Computed values

Pd13B2 (space group P-1, No. 2), Cd-for-Pd substitution (Cd_{Pd}) (site 6 of 7), 1 in 26
functional: r²SCAN+SOC
DOS within ~0.4 eV of EF: 0.720 states/eV per atom

Ca2Rh3P (space group R-3m)
functional: MN15-L
DOS within ~0.4 eV of EF: 0.437 states/eV per atom